tetragonal dimanganese antimonide (Mn2Sb) (space group P4/nmm, #129), (100) slab, 3.9 Å thick film | PBEsol (remark: not the ground state) | average nearest-neighbor distance: 2.623 angstrom | geometric slab thickness excluding atomic radii: 2.900 angstrom | shortest nearest-neighbor distance: 2.601 angstrom
monoclinic SrBa5O6 (space group C2/m, #12), neutral Ba vacancy defect (v_Ba) (site 1 of 3), supercell of 24 atoms | HSE06 | theoretical largest energy gap near the Fermi level: 3.352 eV | theoretical HOMO-LUMO energy gap ΔEHL: 0.255 eV | total spin moment ms of the cell: 2 Bohr magnetons | highest spin moment of any atom: 0.440 Bohr magnetons